* ligand-transfer intermediate in the gas-phase reaction IrCl(CO)3 + BH3 → IrH(CO)3 + BH2Cl, spin singlet, original and newly formed bonds coexisting: r2SCAN-D4//ωB97X-D3(BJ) (remark: not checked against measurements) ΔH_298 with respect to the isolated reactants -95.5 kJ mol⁻¹